Compound, Space group, Theory, Result
Mo2Re3O2N8H5, Cm, r²SCAN+rVV10, signed distance to the hull of all other phases (positive above) -27 meV atom⁻¹; E_coh 5.20 eV/atom
RbY2AgSe4, Cmcm, r²SCAN+rVV10, signed distance to the hull of all other phases (positive above) 19 meV atom⁻¹
TaPt, P4/mmm, r²SCAN, signed distance to the hull of all other phases (positive above) -16 meV atom⁻¹; electronic DOS g(EF) 0.50 per eV per atom
Hf5BN3, P3m1, r²SCAN, signed distance to the hull of all other phases (positive above) 52 meV atom⁻¹; electronic DOS g(EF) 0.24 per eV per atom